First-principles data

| crystal | space group | system | theory | remark | result |
|---|---|---|---|---|---|
| La<sub>3</sub>As<sub>2</sub> | #12 | - | HSE06 | - | cell volume per atom 34 Å³/atom |
| PdCr<sub>4</sub> | #69 | on the lattice of V4Pd | r²SCAN | without LO-TO splitting | highest optical phonon frequency at Γ 269 cm^-1 |
| α-MgH<sub>2</sub> | #136 | at 4.5 GPa | WC | - | computed VBM–CBM gap 3.6 eV |
| GaCuS<sub>2</sub> | #194 | - | GGA-PBEsol | - | C<sub>33</sub> 293.8 GPa; C<sub>44</sub> 4.02 GPa; Poisson's ratio ν<sub>H</sub> in the Hill approximation 0.381 |